Calculated properties

Task: estimate the PBE+U result for Rb$_{3}$CrF$_{6}$ (I4/mmm) (remark: doubtful).
Answer: conduction-band effective mass 2.38 m₀

Q: What does mBJ give for SnZnO2 (P4mm) (at 1 GPa)?
A: The conduction-band effective mass is 0.54 m₀.

Task: estimate the PBE result for Cu2GaAlO4 (P2/m).
Answer: conduction-band effective mass 0.55 m₀

Q: What does PBEsol give for Al$_{2}$PAs (C2)?
A: The conduction-band effective mass is 0.33 m₀.

Q: What does AM05 give for Cs$_{2}$SrV$_{4}$O$_{12}$ (P4/mmm) (uniaxially strained by +3% along [001], zero transverse strain)?
A: The conduction-band effective mass is 2.38 m₀.

Task: estimate the LDA result for lead scandium tantalate (P4/mmm) (remark: doubtful).
Answer: conduction-band effective mass 0.43 m₀

Q: What does r2SCAN give for Y$_{2}$PbTiO$_{6}$ (R32)?
A: The conduction-band effective mass is 2.36 m₀.

Q: What does PBEsol give for Hf3Zr2O10 (R-3m) (+4.5% biaxial strain in the (10-10) plane, other dimensions held)?
A: The conduction-band effective mass is 1.01 m₀.

Q: What does PBE+U give for LiMgHBr$_{2}$ (P2/m)?
A: The conduction-band effective mass is 0.53 m₀.

Q: What does PBEsol give for Ba$_{2}$TiPbO$_{6}$ (Fm$\bar{3}$m)?
A: The conduction-band effective mass is 0.37 m₀.

Task: estimate the PBEsol+D3 result for selenium (P3$_{1}$21).
Answer: conduction-band effective mass 0.08 m₀

Q: What does r2SCAN give for AlInN2 (Cm) (+0.75% biaxial strain in the (001) plane)?
A: The conduction-band effective mass is 0.18 m₀.

Q: What does PBE give for Pb$_{2}$TiSnO$_{6}$ (Pmm2)?
A: The conduction-band effective mass is 0.58 m₀.

Task: estimate the PBE+D3(BJ) result for MgZnCl4 (P2/m).
Answer: conduction-band effective mass 0.44 m₀

Q: What does PBEsol give for a sheet of Bi5SbSeTe8 (+2% biaxial strain in its plane)?
A: The conduction-band effective mass is 0.09 m₀.

Task: estimate the PBEsol result for BaSrHf₂O₆ (P4/mmm).
Answer: conduction-band effective mass 0.47 m₀

Task: estimate the LAK result for Na$_{2}$Zn$_{2}$CS (P4mm).
Answer: conduction-band effective mass 0.20 m₀

Q: What does PBE give for Hf$_{3}$TiO$_{8}$ (C222) (-1% (001) biaxial strain)?
A: The conduction-band effective mass is 0.97 m₀.

Q: What does rev-vdW-DF2 give for Ge$_{4}$SSe$_{3}$ (Pm) (+2.4% (001) biaxial strain)?
A: The conduction-band effective mass is 0.26 m₀.

Q: What does WC give for an isolated sheet of germanium monosulfide?
A: The conduction-band effective mass is 0.17 m₀.

Task: estimate the PBEsol result for SnSiC$_{2}$ (P3m1).
Answer: conduction-band effective mass 0.33 m₀

Q: What does r²SCAN+D3(BJ) give for SrCaTi$_{2}$O$_{6}$ (I$\bar{4}$2m) (+4.5% shear deformation between [100] and [001])?
A: The conduction-band effective mass is 0.88 m₀.

Q: What does r2SCAN give for Lu$_{2}$TaNbO$_{8}$ (Immm) (uniaxial [001] strain of +1.2%) (remark: doubtful)?
A: The conduction-band effective mass is 1.06 m₀.

Task: estimate the PBE result for ordered In₀.₅Ga₀.₅AlO₃ (R3) (+2% biaxial strain parallel to (0001), zero out-of-plane strain).
Answer: conduction-band effective mass 0.26 m₀